DFT results

At the PET-OMat-S (machine-learned potential) level, MgCuW2O8 [No. 3] (remark: without LO-TO splitting) shows a top zone-centre optical mode of 836 cm-1. At the SevenNet-l3i5 (machine-learned potential) level, TaCrC2 [No. 166] (remark: without LO-TO splitting) shows a top zone-centre optical mode of 617 cm-1. According to PBE, ordered Cd0.5Hg0.5Se0.5Te0.5 [No. 160] (+3% equibiaxial strain in (0001)) (remark: without LO-TO splitting) has a top zone-centre optical mode of 145 cm-1. According to MACE-MPA-0 (machine-learned potential), Mn3Fe2Ni [No. 25] (remark: without LO-TO splitting) has a top zone-centre optical mode of 220 cm-1. At the r²SCAN level, Pt3NiAl4 [R3] (+1% biaxial strain in the (0001) plane) (remark: without LO-TO splitting) shows a top zone-centre optical mode of 360 cm-1. At the optB88-vdW level, TiNbMo2 [No. 225] (remark: without LO-TO splitting) shows a top zone-centre optical mode of 261 cm-1. At the MACE-MPA-0 (machine-learned potential) level, K2CoNiF6 [No. 123] (remark: without LO-TO splitting) shows a top zone-centre optical mode of 376 cm-1. According to SevenNet-0 (machine-learned potential), Bi4NO4Br [No. 12] (remark: without LO-TO splitting) has a top zone-centre optical mode of 476 cm-1. According to EAM (force field), hcp nickel (-1.5% equibiaxial strain in (0001)) (remark: without LO-TO splitting) has a top zone-centre optical mode of 333 cm-1. At the MACE-MPA-0 (machine-learned potential) level, Ba2SrZr3O9 [No. 65] (remark: without LO-TO splitting) shows a top zone-centre optical mode of 763 cm-1. According to PET-OMat-S (machine-learned potential), ordered Sn0.5Si0.5HfO4 [No. 44] (remark: without LO-TO splitting) has a top zone-centre optical mode of 809 cm-1. According to r²SCAN, fluorite-type CoSi2 [Fm-3m] (remark: without LO-TO splitting) has a top zone-centre optical mode of 351 cm-1. At the PET-OMat-S (machine-learned potential) level, In2AlN2Sb [No. 44] (remark: without LO-TO splitting) shows a top zone-centre optical mode of 633 cm-1. According to SevenNet-0 (machine-learned potential), Ca2ZrRuO6 [No. 12] (remark: without LO-TO splitting) has a top zone-centre optical mode of 721 cm-1. At the SevenNet-0+D3(BJ) (machine-learned potential) level, CaAl2ZrO6 [No. 155] (remark: without LO-TO splitting) shows a top zone-centre optical mode of 795 cm-1. According to PBEsol, a two-dimensional (2D) nanosheet of boron nitride (remark: without LO-TO splitting) has a top zone-centre optical mode of 1359 cm-1.